DFT (r2SCAN) gives Au3C6KNa2 [C2/m, No. 12] a static dielectric constant κ of 8.4.
DFT (r2SCAN) predicts that Cs3Rb3Au2Br4 [C2/m] has a static dielectric constant κ of 5.4.